First-principles data

When Ni₅HfO₄(BO₃)₂ [Pnma] is calculated with r²SCAN+U shifted to the HSE06 gap, the lowest photon energy with direct absorption coefficient α_dir ≥ 1 μm⁻¹ is 4.94 eV, the calculated absorption onset relative to the band gap is 0.38 eV, the lowest photon energy with direct absorption coefficient α_dir ≥ 10 μm⁻¹ is 5.35 eV, the direct optical absorption coefficient α at λ = 589 nm is 0.00 per μm and the ideal solar conversion efficiency of a 0.5 micron thick PV cell without phonon-assisted absorption is 0.0 %.

We ran r²SCAN+rVV10 shifted to the HSE06 gap on C₁₁H₁₄Ag₂I₃NS₂ [P1̄] and found that its lowest photon energy with direct absorption coefficient α_dir ≥ 1 μm⁻¹ is 3.09 eV, its calculated absorption onset relative to the band gap is 0.12 eV, its lowest photon energy with direct absorption coefficient α_dir ≥ 10 μm⁻¹ is 3.88 eV, its direct optical absorption coefficient α at λ = 589 nm is 0.00 per μm and its ideal solar conversion efficiency of a 0.5 micron thick PV cell without phonon-assisted absorption is 3.6 %.